substitutional Cl on the O site in amorphous In-Zn-O (In:Zn = 2:1), EF = EC, with ½Cl2 and ½O2 as reference states by DD-PBE0 (remark: a learned potential made the glass; not checked against measurements; some sites trap no further electrons) -> standard deviation over sites of the formation energy (charge +1) 0.44 eV
sapphire (Al2O3), Ga_Al–Mg_Al, charge +2, spin 3/2, about C1 symmetry, nucleus: Al with 6 O at 1.83 to 2.00 Å, 2.0 Å from the atom with the most spin by DFT-HSE06 -> quadrupole coupling eQVzz/h of ²⁷Al 6.02 MHz, field-gradient asymmetry η 0.02, net spin on the atom (in its Voronoi cell) -0.016 electrons, net s spin on the atom (in its PAW sphere) -0.005 electrons, net p spin on the atom (in its PAW sphere) -0.009 electrons, net d spin on the atom (in its PAW sphere) -0.004 electrons
m-HfO2, Fe_i center, global-minimum configuration found for each charge state by DD-r2SCAN (remark: the supercell may bias an open shell's anisotropy; not checked against measurements) -> lowest principal value of the elastic dipole (positive if it expands the crystal) (charge +1, Fermi level at the valence band top) 1.5 eV, middle principal value of the elastic dipole (positive if it expands the crystal) (charge +1, Fermi level at the valence band top) 9.3 eV, highest principal value of the elastic dipole (positive if it expands the crystal) (charge +1, Fermi level at the valence band top) 14.4 eV
bond scission in Ta(CH3)2(NH)Cl2* to give Ta(CH3)(NH)Cl2* and CH3* on the N-terminated ε-TaN(10-11) slab by harmonic transition-state theory on optB88-vdW//rev-vdW-DF2 (remark: the same calculation in rev-vdW-DF2 missed its lab check on barriers) -> log10 of the forward rate constant in s⁻¹ (200 °C) 6.0, log10 of the forward rate constant in s⁻¹ (300 °C) 7.3, log10 of the forward rate constant in s⁻¹ (400 °C) 8.2
H/InN(0001), with the reaction site excluded from the H coverage, reaction C2H5* → H* + C2H4(g) (β-hydride elimination; the group's β H atom goes to the In atom that bore the alkyl) at two neighbouring top atoms (In-C2H5 and In-H), 0.75 ML H coverage, 1.30 nm² surface cell by transition-state theory on r2SCAN+rVV10 (remark: not checked against measurements; the products lie above the transition state) -> log10 of the rate constant of crossing the barrier in s⁻¹ (400 °C) 4.7, log10 of the rate constant of crossing the barrier in s⁻¹ (550 °C) 6.2, log10 of the rate constant of crossing the barrier in s⁻¹ (700 °C) 7.3
reaction Ru(cod)(CO)3* → Ru(cyclo[CCH2CH2CHCHCH2CH2CH])(CO)3* + H* on Ru(0001) precovered with 7.5 CO per nm², 1.59 nm² cell, cod: 1,5-cyclooctadiene by optB88-vdW//rev-vdW-DF2 (remark: the same calculation in rev-vdW-DF2 missed its lab check on clean surfaces' barriers) -> energy of the transition state relative to the gas-phase reactant -2.58 eV, energy of the transition state less that on the clean surface, both relative to the gas 0.84 eV
amorphous oxide of In and Ga in the atomic ratio 1:5, O atom (bonded to 1 In and 2 Ga; 3.19 Å from the defect) at an O vacancy (charge 0; the missing O was bonded to 1 In and 2 Ga; nearest metals Ga at 1.6 Å, Ga at 2.1 Å, In at 2.2 Å, Ga at 3.0 Å and Ga at 3.3 Å) by DFT-r2SCAN (remark: such values missed their lab check; a learned potential made the glass) -> quadrupole coupling C_Q of ¹⁷O 4.24 MHz, field-gradient asymmetry η 0.26
interstitial H2O (molecular or as 2 OH) in a-In-Ga-Zn-O with In:Ga:Zn = 1:1:4 by HISS (remark: a learned potential made the glass; not checked against measurements, and a related check on crystals missed) -> standard deviation over sites beside voids of the energy as two hydroxyls less that as the whole molecule 0.50 eV
B1 MgO, Ga_Mg–N_O, charge +1, spin 1/2, about C2v symmetry, nucleus: O with 6 Mg at 2.10 to 2.14 Å, 2.92 Å from the atom with the most spin, mean of 2 alike by PBEsol on HSE06 geometries -> isotropic ¹⁷O hyperfine coupling a -7.64 MHz, axial ¹⁷O hyperfine coupling b (A∥ = a + 2b) -11.4 MHz, quadrupole coupling eQVzz/h of ¹⁷O -1.24 MHz, net spin on the atom (in its Voronoi cell) 0.071 electrons
an O vacancy near the interface of GeO2 on Ge(001), 0.4 Å into the amorphous GeO2 from interface 1, at a site bonded to 2 Ge by DFT-r2SCAN (remark: one site in one model; one charge is only metastable; not converged with the cell's size; the same calculation in HSE06 missed its lab check) -> transition level above valence band of Ge (+2/+1) -0.38 eV, transition level above valence band of Ge (+2/0) -0.50 eV
single interstitial Mo atom in a-SrTiO3, cell average, taking the minimum-energy configuration from each cell by DD-PBE0 on r2SCAN geometries (remark: not checked against measurements; a learned potential made the glass; an electronic state is unsure) -> transition level above valence band (+1/0) 4.16 eV
cassiterite (SnO2), He_i center, in the lowest-energy configuration along its migration path by DFT-PBEsol (remark: not checked against measurements) -> relaxation volume (charge 0) 2.4 Å³
SiCl4* → SiCl3* + Cl* on O-precovered, Si-terminated tetragonal WSi2(112) (2.4 O/nm²), simulation cell of 1.24 nm² in the surface plane by optB88-vdW//rev-vdW-DF2 (remark: the same calculation in rev-vdW-DF2 missed its lab check on clean surfaces' barriers; the surface itself rearranges; the layer has a lower arrangement that the search missed; counts from the reactant's rearranged layer; the top may be too high, as its layer is in a higher form than the reactant's) -> reverse activation barrier from the separately adsorbed products 2.72 eV
amorphous In-Ga-Zn oxide (In:Ga:Zn = 2:1:1), In atom (bonded to 5 O; 3.57 Å from the defect) at an O vacancy with one H 2.6 Å away (charge -1; as H on metal; the missing O was bonded to 1 In, 1 Ga and 2 Zn; the metals nearest to the vacant site are Ga at 1.6 Å, In at 1.7 Å, Zn at 2.2 Å, Zn at 2.3 Å and Zn at 3.6 Å) by LAK on r2SCAN geometries (remark: such values missed their lab check, which had only other elements; a learned potential made the glass; metals trap two of the electrons, and in HSE06 such forms are almost never as stable as charge +1; the sign means little, as η is near 1) -> quadrupole coupling C_Q of ¹¹⁵In -277 MHz
Mo(CH2CHCH2)3 adsorbed on Mo(110) precovered with 9.1 O per nm², 1.75 nm² cell by RPBE//rev-vdW-DF2 (remark: the same calculation in rev-vdW-DF2 missed its lab check on clean surfaces) -> formation energy (against Mo(s), CH4(g) and H2(g)) 11.64 eV, change in adsorption energy from the clean surface (positive if weaker) 2.30 eV
hexagonal La2O3 (space group P-3m1), Mn on La's site, charge -1, spin 5/2, about C3v symmetry, nucleus: La with 7 O at 2.37 to 2.82 Å, 3.91 Å from the atom with the most spin, mean of 6 alike by PBEsol on HSE06 geometries -> net spin on the atom (in its Voronoi cell) 0.007 electrons
antipolar orthorhombic (Pbca) ZrO2 with Gd on 12.5% of the cation sites and compensating vacancies on 3.12% of the O sites, clamped to the polar phase's (001) plane at -2% biaxial strain, in its own lowest orientation, one quasi-random Zr28Gd4O62 cell by r2SCAN+rVV10 -> mean Bader charge of Gd 2.20 e, mean Bader charge of Zr 2.68 e, mean Bader charge of O -1.35 e
ZrO2 with the tetragonal P42/nmc structure, coherent with the (011) plane of the polar phase at -3% biaxial strain, in its own most stable orientation by DFT-PBEsol (remark: not checked against measurements) -> shortest edge of the pseudocubic cell 5.060 Å
amorphous oxide of Ga and Zn in the atomic ratio 1:1, O atom (bonded to 1 Ga and 3 Zn; 3.90 Å from the defect) at interstitial H (charge -1; as a hydroxyl; nearest metals Ga at 2.5 Å, Zn at 2.6 Å, Zn at 2.7 Å, Ga at 2.7 Å and Ga at 3.6 Å) by HSE06 on r2SCAN geometries (remark: such values missed their lab check; a learned potential made the glass; metals trap two of the electrons; includes a lasting rearrangement of the glass) -> quadrupole coupling C_Q of ¹⁷O 1.96 MHz
CH3CH(CH)NC(CH3)NCH(CH2)CH3* + O* → CH3CH(CH)NC(CH3)NCH(CH)CH3* + OH* on Co(0001) by rev-vdW-DF2 (remark: the barrier may be far too high, as the path may not begin at the reactant's lowest pose) -> zero-point correction to the forward barrier -0.14 eV
bare β-Ga2O3 (010) surface, O atom (bonded to C, and to 2 Ga of the surface) of intact adsorbed HCOOH, adsorbed at a surface density of 0.73 × 10¹⁴ per cm² by HSE06 ΔSCF on r2SCAN+rVV10 geometries (remark: not checked against measurements; the surface is metastable, as it has a lower form; at best metastable, as a reacted form is lower; a bond of the surface opens) -> core-level O 1s binding-energy shift (relative to O bonded to C in gaseous HCOOH) -1.46 eV
surface reaction cyclo[C(CH3)(O)CHCCHCH](ads) → cyclo[C(CH3)(O)CHCCCH](ads) + H(ads) on Rh(100) by harmonic transition-state theory on optB88-vdW//rev-vdW-DF2 (remark: the same calculation in rev-vdW-DF2 missed its lab check on barriers) -> log10 of the forward rate constant in s⁻¹ (200 °C) 7.7, log10 of the forward rate constant in s⁻¹ (300 °C) 8.7, log10 of the forward rate constant in s⁻¹ (400 °C) 9.4, log10 of the backward rate constant in s⁻¹ (300 °C, per site at unit coverages) 8.8
amorphous InGaZnO4 (cooled at 270 K/ps), O atom (bonded to 1 In, 1 Ga and 1 Zn; 3.78 Å from the defect) at an O vacancy (charge +2; the missing O was bonded to 1 In and 2 Ga; nearest metals Ga at 2.0 Å, In at 2.1 Å, In at 2.8 Å, Ga at 3.0 Å and Ga at 3.1 Å) by DFT-r2SCAN (remark: not checked against measurements; a learned potential made the glass; without the cell's charged background, about 0.2 eV higher per unit of positive charge; with the core hole its sign may differ) -> initial-state O 1s binding-energy shift (relative to its element's mean in the defect-free film) 0.31 eV, initial-state O 1s binding-energy shift (relative to the same atom without the defect) 0.12 eV
rupture of the Si–O linkage of Si(OSiH3)(OH)2-OH (a molecular model of SiO2) on attack by HF together with H3PO4 in water, associative reaction path, 1 M etchant as a preformed complex, 3 added explicit waters by ωB97M-V/C-PCM//B3LYP-D4 (remark: this method missed its lab check; the change with temperature is unreliable) -> log10 of the Eyring rate per bond in s⁻¹ (80 °C, 1 mol/L of preassociated etchant) 1.4, log10 of the Eyring rate per bond in s⁻¹ (160 °C, 1 mol/L of preassociated etchant) 1.4
w-AlN, Ca_Al–V_Al, total spin moment of 2 μB in the -2 charge state and 1 μB in the -3 charge state, with a metastable structure in the -2 charge state by HISS (remark: the pair isn't bound at some charges; such values missed their lab check) -> relaxation energy (charge -2, from the geometry of charge -3) 0.86 eV, Huang Rhys factor (charge -2, from the geometry of charge -3) 13, effective phonon energy (charge -2, along the -2/-3 configuration coordinate) 57 meV, relaxation energy (charge -3, from the geometry of charge -2) 0.91 eV, Huang Rhys factor (charge -3, from the geometry of charge -2) 13, effective phonon energy (charge -3, along the -2/-3 configuration coordinate) 61 meV
hexagonal GaN, Al_i center, q = +1, n_def = 1 × 10²⁰ cm⁻³, no scattering by free carriers by r2SCAN + T-matrix and Boltzmann transport (remark: this method missed its lab check on dopants that give free carriers; the defect's scattering is probably a little low) -> lattice thermal conductivity at 300 K (perpendicular to c) 85.2 W/(m K), lattice thermal conductivity at 300 K (along c) 84.6 W/(m K)
hafnon (HfSiO4), Cu_Hf center, overall spin moment 4 μB when the defect charge is +1, 3 μB when it is 0 by HISS (remark: the same atoms are lower as another defect; the spin is unsure; a lower electronic state was found; such values missed their lab check) -> emission width at 0 K (electron capture at charge +1) 0.56 eV
OH⁻-mediated Si–O bond scission in the SiO2 model cluster Si(OSiH3)F2-OSiH3 in water, no further explicit waters, etchant at 1 mol/L, associative path by LC-ωPBE-D3(BJ)/SMD//B3LYP-D4 (remark: this method missed its lab check; with so few waters the separated reactants lie too high, so the etchant seems too reactive) -> Gibbs energy of the reactant complex relative to the separated reactants (25 °C) 21.2 kJ/mol, Gibbs energy of the first transition state relative to the separated reactants (Si-O forms, 25 °C) 44.2 kJ/mol, Gibbs energy of the intermediate relative to the separated reactants (adduct, 25 °C) -106.7 kJ/mol, Gibbs energy of the second transition state relative to the separated reactants (Si-O breaks and H transfer, 25 °C) -30.8 kJ/mol, Gibbs energy of the product complex relative to the separated reactants (25 °C) -70.9 kJ/mol
amorphous oxide of In and Ga in the atomic ratio 1:2, O atom (bonded to 1 In and 2 Ga at 1.80 to 2.14 Å), defect-free, melt-quenched sample 8 by r2SCAN with semicore states (remark: such values missed their lab check; a learned potential made the glass) -> quadrupole coupling C_Q of ¹⁷O 4.75 MHz
Ti on W's site in free-standing monolayer WS2 (2H) under 2% biaxial tension by DFT-HSE06 (remark: such sites, shapes and spins missed their lab check) -> net spin moment (charge +1) 1 μB, distance from the Ti atom to its nearest neighbour, S (charge +1) 2.43 Å, Bader charge of the Ti atom (charge +1) 1.75 e, distance from the Ti atom to its nearest neighbour, S (charge 0) 2.43 Å, Bader charge of the Ti atom (charge 0) 1.73 e, net spin moment (charge -1) 1 μB
ZrSiO4 (space group I41/amd), N_O center by DD-RSH-CAM -> distance from the N atom to its nearest neighbour, Si (charge -1) 1.66 Å, displacement of the N atom from the lattice site (charge -1) 0.06 Å
amorphous phase of In-Ga-Zn-O with 3:1:1 cation stoichiometry, Zn atom (with a share of the trapped electrons; neighbours O at 1.96, 1.97 and 2.18 Å; nearest metal Zn at 2.51 Å; 1.55 Å from the defect) at an O vacancy with one H 2.1 Å away (charge -1; as H on metal; the missing O was bonded to 1 In and 3 Zn; the metals nearest to the vacant site are Zn at 1.6 Å, Zn at 1.9 Å, In at 2.0 Å, Zn at 2.7 Å and Zn at 3.3 Å) by LAK ΔSCF on r2SCAN geometries (remark: not checked against measurements; a learned potential made the glass; it may ionize in a larger cell; metals trap two of the electrons, and in HSE06 such forms are almost never as stable as charge +1; without the cell's charged background, about 0.2 eV higher per unit of positive charge) -> core-level Zn 2p binding-energy shift (relative to its element's mean in the defect-free film) -0.03 eV